First-principles data

r2SCAN predicts that N at an interstitial site (N_i) in baddeleyite (zirconium(IV) oxide) (charge +2, C1 symmetry, atom: the defect's N, with 2 O and 3 Zr as neighbours) has an on-site force constant (stiffest axis, with all other atoms held) of 42.8 eV/Å², an on-site force constant (middle axis, with all other atoms held) of 29.4 eV/Å² and an on-site force constant (softest axis, with all other atoms held) of 4.30 eV/Å².
r2SCAN predicts that H at an interstitial site (H_i) in wurtzite beryllium monoxide in P6_3mc, hexagonal (charge +1, C3v symmetry, atom: the defect's H, with 1 O as neighbours) has an on-site force constant (stiffest axis, with all other atoms held) of 52.8 eV/Å², an on-site force constant (middle axis, with all other atoms held) of 1.27 eV/Å², an on-site force constant (softest axis, with all other atoms held) of 1.26 eV/Å² and a harmonic zero-point energy with H less that with D of 85 meV.
r2SCAN predicts that the C–B complex (C_i–B_Si) in 4H-carborundum (4H polytype, charge +1, Cs symmetry, atom: the defect's C, with 1 B and 2 C as neighbours) has an on-site force constant (stiffest axis, with all other atoms held) of 51.1 eV/Å², an on-site force constant (middle axis, with all other atoms held) of 33.9 eV/Å² and an on-site force constant (softest axis, with all other atoms held) of 19.3 eV/Å².
r2SCAN gives a substitutional N dopant (NGe) in alpha-germanium (at the measured lattice, charge 0, Td symmetry, atom: the defect's N, with 4 Ge as neighbours) (remark: the cell may be too small; may depend on the cell's size and k-points) an on-site force constant (stiffest axis, with all other atoms held) of 6.03 eV/Å², an on-site force constant (middle axis, with all other atoms held) of 6.00 eV/Å² and an on-site force constant (softest axis, with all other atoms held) of 5.97 eV/Å².
r2SCAN gives the W–C complex (WIn–CO) in bixbyite diindium trioxide in Ia-3, cubic (charge +1, C1 symmetry, atom: the defect's C, with 1 W, 3 In and 1 O as neighbours) an on-site force constant (stiffest axis, with all other atoms held) of 41.1 eV/Å², an on-site force constant (middle axis, with all other atoms held) of 9.81 eV/Å² and an on-site force constant (softest axis, with all other atoms held) of 8.67 eV/Å².
r2SCAN gives the H–vacancy complex (H_i–Vac_Zn) in InGaZnO4 (indium gallium zinc oxide) in P2/m, monoclinic (Ga and Zn ordered in rows, charge -1, Cs symmetry, atom: the defect's H, with 1 O as neighbours) an on-site force constant (stiffest axis, with all other atoms held) of 43.5 eV/Å², an on-site force constant (middle axis, with all other atoms held) of 2.19 eV/Å², an on-site force constant (softest axis, with all other atoms held) of 1.88 eV/Å² and a harmonic zero-point energy with H less that with D of 86 meV.
r2SCAN predicts that a vacancy of Si next to interstitial H in α-quartz SiO2 in P3221 (charge +1, C1 symmetry, atom: the defect's O, with 1 O as neighbours) (remark: further local modes may be missing; may depend on the cell's size and k-points) has an on-site force constant (stiffest axis, with all other atoms held) of 78.7 eV/Å², an on-site force constant (middle axis, with all other atoms held) of 1.07 eV/Å² and an on-site force constant (softest axis, with all other atoms held) of 0.49 eV/Å².
r2SCAN predicts that the Zr–C complex (ZrHf–CO) in baddeleyite-type hafnium(IV) oxide (charge +4, at a 3-fold site of O, C1 symmetry, atom: the defect's C, with 2 O, 1 Zr and 1 Hf as neighbours) has an on-site force constant (stiffest axis, with all other atoms held) of 50.9 eV/Å², an on-site force constant (middle axis, with all other atoms held) of 43.4 eV/Å² and an on-site force constant (softest axis, with all other atoms held) of 11.3 eV/Å².
r2SCAN predicts that the H–In complex (H_i–In_Sn) in rutile tin(IV) oxide (charge 0, C1 symmetry, atom: the defect's H, with 1 O as neighbours) has an on-site force constant (stiffest axis, with all other atoms held) of 41.0 eV/Å², an on-site force constant (middle axis, with all other atoms held) of 4.89 eV/Å², an on-site force constant (softest axis, with all other atoms held) of 2.08 eV/Å² and a harmonic zero-point energy with H less that with D of 92 meV.
r2SCAN gives the H–vacancy complex (H_i–Vac_O) in rutile titanium(IV) oxide (charge +1, C2v symmetry, atom: the defect's H, with 3 Ti and 1 O as neighbours) (remark: the perfect host has unstable modes in r2SCAN; the H fills the vacancy) an on-site force constant (stiffest axis, with all other atoms held) of 4.79 eV/Å², an on-site force constant (middle axis, with all other atoms held) of 3.53 eV/Å², an on-site force constant (softest axis, with all other atoms held) of 2.28 eV/Å² and a harmonic zero-point energy with H less that with D of 52 meV.
r2SCAN gives O substituting for N (ON) in alpha-gallium mononitride (charge +1, C3v symmetry, atom: the defect's O, with 4 Ga as neighbours) an on-site force constant (stiffest axis, with all other atoms held) of 11.4 eV/Å², an on-site force constant (middle axis, with all other atoms held) of 11.4 eV/Å² and an on-site force constant (softest axis, with all other atoms held) of 11.2 eV/Å².
r2SCAN gives O substituting for N (ON) in β-trisilicon tetranitride (charge +1, C3h symmetry, atom: the defect's O, with 3 Si as neighbours) an on-site force constant (stiffest axis, with all other atoms held) of 21.6 eV/Å², an on-site force constant (middle axis, with all other atoms held) of 21.5 eV/Å² and an on-site force constant (softest axis, with all other atoms held) of 10.0 eV/Å².
r2SCAN predicts that the S–B complex (SSi–BSi) in c-elemental silicon (charge 0, C3v symmetry, atom: the defect's S, with 3 Si as neighbours) has an on-site force constant (stiffest axis, with all other atoms held) of 8.70 eV/Å², an on-site force constant (middle axis, with all other atoms held) of 8.40 eV/Å² and an on-site force constant (softest axis, with all other atoms held) of 4.43 eV/Å².
r2SCAN predicts that the O–C complex (O_i–C_Al) in α-aluminum(III) oxide in R-3c, rhombohedral (charge -3, C1 symmetry, atom: the defect's C, with 2 O and 1 Al as neighbours) has an on-site force constant (stiffest axis, with all other atoms held) of 82.1 eV/Å², an on-site force constant (middle axis, with all other atoms held) of 70.8 eV/Å² and an on-site force constant (softest axis, with all other atoms held) of 13.6 eV/Å².
r2SCAN predicts that Al on Y's site next to Si on Y's site in cubic Y2O3 in Ia-3 (charge -1, C1 symmetry, atom: the defect's Si, with 3 O as neighbours) (remark: the structure may be metastable in r2SCAN) has an on-site force constant (stiffest axis, with all other atoms held) of 22.5 eV/Å², an on-site force constant (middle axis, with all other atoms held) of 16.6 eV/Å² and an on-site force constant (softest axis, with all other atoms held) of 12.8 eV/Å².
r2SCAN gives H at an interstitial site (H_i) in HfZrO4 (hafnium zirconate) in Pc, monoclinic (polar orthorhombic phase, Hf and Zr in alternate (001) planes, charge -1, C1 symmetry, atom: the defect's H, with 1 Zr, 2 Hf and 5 O as neighbours) an on-site force constant (stiffest axis, with all other atoms held) of 8.91 eV/Å², an on-site force constant (middle axis, with all other atoms held) of 6.06 eV/Å², an on-site force constant (softest axis, with all other atoms held) of 4.16 eV/Å² and a harmonic zero-point energy with H less that with D of 70 meV.
r2SCAN predicts that an O-on-N antisite defect (ON) in Si2N2O (disilicon dinitride oxide) in Cmc2_1, orthorhombic (charge -1, C1 symmetry, atom: the defect's O, with 2 Si as neighbours) has an on-site force constant (stiffest axis, with all other atoms held) of 54.5 eV/Å², an on-site force constant (middle axis, with all other atoms held) of 12.7 eV/Å² and an on-site force constant (softest axis, with all other atoms held) of 5.64 eV/Å².
r2SCAN gives the H–Si complex (H_i–Si_As) in zincblende gallium monoarsenide (charge 0, nearly C3v symmetry, atom: the defect's Si, with 1 H and 3 Ga as neighbours) an on-site force constant (stiffest axis, with all other atoms held) of 16.0 eV/Å², an on-site force constant (middle axis, with all other atoms held) of 14.0 eV/Å² and an on-site force constant (softest axis, with all other atoms held) of 14.0 eV/Å².
r2SCAN predicts that a Si-on-Hf antisite defect (SiHf) in HfSiO4 (hafnium(IV) silicate) in I4_1/amd, tetragonal (charge 0, Cs symmetry, atom: the defect's Si, with 5 O and 1 Si as neighbours) (remark: the structure may be metastable in r2SCAN) has an on-site force constant (stiffest axis, with all other atoms held) of 25.7 eV/Å², an on-site force constant (middle axis, with all other atoms held) of 23.0 eV/Å² and an on-site force constant (softest axis, with all other atoms held) of 16.7 eV/Å².
r2SCAN gives the Si–O complex (SiAl–OAs) in zincblende aluminium arsenide in F-43m, cubic (charge +1, C3v symmetry, atom: the defect's Si, with 3 As as neighbours) an on-site force constant (stiffest axis, with all other atoms held) of 12.0 eV/Å², an on-site force constant (middle axis, with all other atoms held) of 12.0 eV/Å² and an on-site force constant (softest axis, with all other atoms held) of 5.21 eV/Å².
r2SCAN gives the H–Li complex (H_i–Li_Ga) in β-gallium sesquioxide (charge -1, at a 4-fold site of Ga, Cs symmetry, atom: the defect's H, with 1 O as neighbours) an on-site force constant (stiffest axis, with all other atoms held) of 47.0 eV/Å², an on-site force constant (middle axis, with all other atoms held) of 2.31 eV/Å², an on-site force constant (softest axis, with all other atoms held) of 1.76 eV/Å² and a harmonic zero-point energy with H less that with D of 89 meV.
r2SCAN gives H at an interstitial site (H_i) in C-type scandium sesquioxide (charge +1, C1 symmetry, atom: the defect's H, with 1 O and 1 Sc as neighbours) an on-site force constant (stiffest axis, with all other atoms held) of 33.1 eV/Å², an on-site force constant (middle axis, with all other atoms held) of 4.27 eV/Å², an on-site force constant (softest axis, with all other atoms held) of 2.70 eV/Å² and a harmonic zero-point energy with H less that with D of 87 meV.